Computed values

| crystal | symmetry | case | functional | remark | result |
|---|---|---|---|---|---|
| Ru(0001) with a (2×2) O adlayer at quarter-monolayer coverage in hcp hollows | - | band of the antisymmetric C-H stretch of CH3 bonded to Si (6 modes per cell) at the reacting site after the step SiMe3(NMe2) → SiMe3* + NMe2*, cell covering 1.0 square nanometres | rev-vdW-DF2 | not checked against measurements; the product may have lower forms | infrared intensity (per cell, field normal to the surface) 16 km/mol |
| wurtzite GaN | P63mc | Cd on Ga's site next to interstitial Ga, charge +1, spin 1/2, about Cs symmetry, nucleus: N with 3 Ga at 1.90 to 1.92 Å and 1 Cd at 2.21 Å, 2.73 Å from the atom with the most spin, mean of 2 alike | HSE06 hybrid DFT | this charge is never the stable one | principal ¹⁴N hyperfine value (smallest in size) 35.7 MHz; principal ¹⁴N hyperfine value (middle in size) 35.7 MHz; principal ¹⁴N hyperfine value (largest in size) 51.2 MHz; core-polarization part of the isotropic ¹⁴N hyperfine coupling -4.58 MHz |
| GaP | - | interstitial carbon (C_i) diffusion, path: the lowest for long-range travel, charge +2 | HSE06 hybrid DFT | not checked against measurements | lowest principal value of the saddle's elastic dipole less the ground state's orientation average (positive if it expands the crystal) -5.0 eV; middle principal value of the saddle's elastic dipole less the ground state's orientation average (positive if it expands the crystal) 2.9 eV; highest principal value of the saddle's elastic dipole less the ground state's orientation average (positive if it expands the crystal) 8.8 eV |
| amorphous 2:1:1 indium-gallium-zinc oxide | - | In atom (with a share of the trapped electrons; neighbours O at 2.19, 2.23, 2.25 and 2.26 Å; nearest metal Ga at 2.61 Å; 1.61 Å from the defect) at an O vacancy (charge 0; the missing O was bonded to 1 In and 2 Ga; nearest metals In at 1.6 Å, Ga at 1.7 Å, Ga at 2.2 Å, Zn at 3.4 Å and Zn at 3.5 Å) | HSE06 ΔSCF on r2SCAN geometries | not checked against measurements; a learned potential made the glass | core-level In 3d binding-energy shift (relative to its element's mean in the defect-free film) -0.11 eV |
| Zr4Al3 | P6/mmm, hexagonal | V_Zr–O_i pair, vacant Zr 2e position | PBEsol + defect scattering theory | not checked against measurements | residual resistivity in the dilute limit (averaged over directions) 40.6 μΩ cm per at.% |
| gas-phase reaction Hf(CH3)2Cp2 + SiCl(OSiH3)3 → Hf(CH3)Cp2Cl + Si(CH3)(OSiH3)3 | - | second reactant: a molecular model of a chloride; surface modeled: silica | transition-state theory with Eckart tunneling on ωB97M-V//ωB97X-D3(BJ) | not checked against measurements; part of the path wasn't followed, so the barrier may be higher | log10 of the reaction probability per collision (100 °C, high-pressure limit) -24.2; log10 of the reaction probability per collision (200 °C, high-pressure limit) -20.9; log10 of the reaction probability per collision (300 °C, high-pressure limit) -18.7; log10 of the reaction probability per collision (400 °C, high-pressure limit) -17.1 |
| the third transition state in the aqueous cleavage of the Si-H bond of Si(SiH3)F2-H (a cluster model of silicon) by NH2O⁻ | - | 3 further explicit waters, etchant at 1 mol/L, associative path; at this point: Si-H breaks and H transfer | ωB97M-V/SMD//B3LYP-D4 | - | Si-H Wiberg bond order (bond to the leaving group) 0.34; intrinsic atomic orbital charge on the central Si 1.47 e; intrinsic atomic orbital charge on the leaving H -0.24 e |
| an extra Ar atom in amorphous TiSi | - | in one cell, at the highest saddle of the easiest endless path, with nearby atoms Ti 2.28, Ti 2.30, Ti 2.79 Å away, without zero-point energy | RPBE on rescaled r2SCAN geometries | not checked against measurements; a site's energy may be too low, if the glass itself settled; a most stable site has a host atom moved to another place, and a lower one may have been missed; for H in metallic glasses such barriers are mostly above the measured ones; a learned potential made the glass | activation energy of diffusion 2.93 eV |
| gas-phase electron-impact dissociative ionization Ru(PF3)5 + e⁻ → PF3⁺ + Ru(PF3)4 + 2e⁻ | - | - | ωB97M-V//ωB97X-D3(BJ) | not checked against measurements | thermochemical threshold energy at 0 K 13.24 eV |
| reaction MoH2(NH3)Cp2* → MoH2Cp2* + NH3* on Mo/N-terminated β-Mo2N(001) | - | - | harmonic transition-state theory on rev-vdW-DF2 | this method missed its lab check on barriers; an adsorbate's ring lies on the surface, and has nearly left its metal; the barrier may be far too high, as the path may not begin at the reactant's lowest pose | log10 of the forward rate constant in s⁻¹ (200 °C) 0.3; log10 of the forward rate constant in s⁻¹ (300 °C) 2.6; log10 of the forward rate constant in s⁻¹ (400 °C) 4.2 |
| amorphous ternary oxide containing gallium and zinc in a mole ratio of 1 to 2 | - | O atom (bonded to 1 Ga and 3 Zn; 2.21 Å from the defect) at interstitial H (charge -1; as a hydroxyl; nearest metals Ga at 2.4 Å, Ga at 2.6 Å, Zn at 2.6 Å, Zn at 2.8 Å and Zn at 3.0 Å) | r2SCAN meta-GGA | not checked against measurements; a learned potential made the glass; metals trap two of the electrons, and in HSE06 such forms are almost never as stable as charge +1; without the cell's charged background, about 0.2 eV higher per unit of positive charge; with the core hole its sign may differ | initial-state O 1s binding-energy shift (relative to its element's mean in the defect-free film) -0.71 eV; initial-state O 1s binding-energy shift (relative to the same atom without the defect) -0.01 eV |
| a-SiO2 surface with 4.1 Si-CH3 moieties per nm² | - | one impact of a neutral 15 eV Ar atom, incident along the normal, on a line that passes 0.98 Å from H 1.2 Å above the top and 1.54 Å from H 1.4 Å above the top, slab temperature 0 K, depth below the host's uppermost atom (above it counts as negative) | r2SCAN molecular dynamics | the total energy wasn't well conserved; one trajectory, not a mean; a learned potential made the glass | kinetic energy of the slab (at 49.3 fs) 5.81 eV; kinetic energy of the slab (at 70.7 fs) 5.56 eV; kinetic energy of the slab (at 167.8 fs) 6.16 eV; kinetic energy of the slab (at 251.4 fs) 4.86 eV; kinetic energy of the slab (at 341.1 fs) 5.00 eV; kinetic energy of the slab (at 503.1 fs) 4.02 eV |
| W2C | P-31m | Ir migration by the vacancy mechanism, on W's site, paired with a vacancy of W | r2SCAN meta-GGA | - | Bader charge of Ir (in the lowest state) -0.25 e; magnetic moment of Ir (in the lowest state) 0 μB; relaxation volume (in the lowest state) -4.6 Å³; shortest Ir-C distance (in the lowest state) 2.04 Å |
| bixbyite In2O3 | Ia-3, cubic | V_In–Mg_In pair, 6-fold O-coordinated In site (mean distance 2.18 Å) and 6-fold O-coordinated In site (mean distance 2.19 Å), total magnetic moment 3 μB for q = +1 and 2 μB for q = 0 | DD-r2SCAN | the same atoms are lower as another defect | transition level above valence band (+1/0) 1.31 eV; transition level below conduction band (+1/0) 2.21 eV |
| monoclinic HfO2 | P21/c | C on O's site next to Sr on Hf's site, charge -1, spin 1/2, on the O site with 3 Hf at a mean 2.08 Å, about C1 symmetry, nucleus: O with 3 Hf at 2.06 to 2.09 Å, 2.75 Å from the atom with the most spin | r2SCAN on HSE06 geometries | - | quadrupole coupling eQVzz/h of ¹⁷O 0.83 MHz; net spin on the atom (in its Voronoi cell) 0.032 electrons |
| single O vacancy near where noncrystalline Al2O3 meets the (001) face of SnO | - | 2.8 Å into the SnO from interface 2, site bonded to 4 Sn | HSE06+D3(BJ) | one site in one model | net spin moment (charge state 0) 0.00 μB; shortest distance across the vacancy, Sn-Sn (charge state 0) 3.27 Å |
| amorphous ternary oxide containing gallium and zinc in a mole ratio of 5 to 1 | - | O atom (neighbours Ga at 1.87 Å (which has 4 O), Ga at 1.92 Å (4 O), Ga at 1.92 Å (4 O); 2.08 Å from the defect) at an O vacancy (charge +2; the missing O was bonded to 4 Ga; nearest metals Ga at 2.0 Å, Ga at 2.1 Å, Ga at 2.3 Å, Ga at 2.4 Å and Ga at 3.6 Å), broadened by 1 eV, energy scale aligned to the experimental peak of ZnO | r2SCAN with a full core hole | not checked against measurements; a learned potential made the glass | peak cross-section of the O K-edge absorption (the only peak) 1.54 Mb |
| Re | P63/mmc | Bi migration by the vacancy mechanism, on Re's site, paired with a vacancy of Re | r2SCAN meta-GGA | this method missed its lab check on differences between solutes | activation energy of diffusion with equilibrium vacancies 4.48 eV; activation energy of diffusion at a fixed vacancy concentration 1.23 eV |
| 2D Ga2S3 monolayer of the α-In2Se3 structure type | - | biaxially strained by -1%, homogeneous P reversal at constant lattice, from fourfold-bottom, sixfold-top start, s = all-atom path length | r2SCAN+rVV10 | not checked against measurements | electrostatic potential step at s = 0.3 Å (vacuum above minus below) -1.62 V; electrostatic potential step at s = 0.58 Å (vacuum above minus below) -1.52 V; electrostatic potential step at s = 0.86 Å (vacuum above minus below) -1.29 V; electrostatic potential step at s = 1.14 Å (vacuum above minus below) -0.97 V; electrostatic potential step at s = 1.42 Å (vacuum above minus below) -0.61 V; electrostatic potential step at s = 1.69 Å (vacuum above minus below) -0.28 V |
| a-InGaZnO4 with 6.9 surface OH sites per nm² | - | band of the O-H stretch of hydrogen-bonded OH bonded to two Zn (one mode per cell) at the reacting site before the step O-SiH2(NEt2)* + H2O → O-SiH2(OH)* + HNEt2 (earlier: SiH2(NEt2)2 binds at O-H and loses NEt2 as HNEt2), cell covering 1.2 square nanometres | DFT (PBEsol) | such values missed their lab check in r2SCAN+rVV10; one small patch, and a learned potential made the glass | harmonic wavenumber 3409 cm-1 |
| a free-standing (110) film of 6 cation layers cut from rutile (P42/mnm) TiO2 | - | 2×1 cell, bare, doped with 2 Gd for Ti and 1 O vacancy per 38 Å² cell, dopants in the outermost cation layer | LDA on r2SCAN+rVV10 geometries | not checked against measurements; includes a lasting rearrangement of the host | solution energy (taking up bixbyite Gd2O3 and giving off rutile TiO2) 0.234 eV per Gd; change on doping in the vacuum-level step (face near the dopants minus far face) -0.47 eV |
| HfSiO4 | I41/amd, tetragonal | P_Si–La_Hf pair, lowest-energy structure taken separately for each charge | DD-r2SCAN | its two charges lie on unlike sites or axes; not checked against measurements | transition level above valence band (0/-2) 6.90 eV; pressure coefficient of the transition level's height above the valence band (0/-2) 22 meV/GPa; pressure coefficient of the transition level's depth below the conduction band (0/-2) 3 meV/GPa |
| N_Si close to the Si3N4–Si(001) interface | - | located in Si, interface 2 at a distance of 9.0 Å | HSE06 hybrid DFT | one site in one model; shallow levels aren't counted | stable charge with the Fermi level at the VBM of Si 1 e; stable charge with the Fermi level at the CBM of Si -1 e |
| the reaction HCOOH* → COOH* + H* on Rh(211) precovered with 2.8 CH2CHCH2 per nm² | - | 1.07 nm² cell | harmonic transition-state theory on r2SCAN+rVV10//rev-vdW-DF2 | the same calculation in rev-vdW-DF2 missed its lab check on clean surfaces' barriers; the layer rearranges into a higher form than its reference, and a lower one may exist; the slab's lower magnetic state isn't used | log10 of the forward rate constant in s⁻¹ (200 °C) 11.0; log10 of the forward rate constant in s⁻¹ (300 °C) 11.3; log10 of the forward rate constant in s⁻¹ (400 °C) 11.4; log10 of the backward rate constant in s⁻¹ (300 °C, per site at unit coverages) 4.2 |